monoclinic ZrO2 [P21/c], vanadium (V, which isn't a vacancy) on Zr's site, charge -1, spin 1, about C1 symmetry, nucleus: V with 7 O at 2.02 to 2.33 Å, part of the defect and with the most spin / DD-PBE0 on HSE06 geometries (remark: not checked against measurements) / quadrupole coupling eQVzz/h of ⁵¹V: -4.98 MHz
copper (Cu) [Fm-3m], ordered alloy with silicon at a site fraction x = 1/16 on the copper sublattice, neutral Cu15Si cell of symmetry Im-3m / r2SCAN (remark: good to about 1 Å³) / volume change per Si atom (from the pure host): 0.6 Å³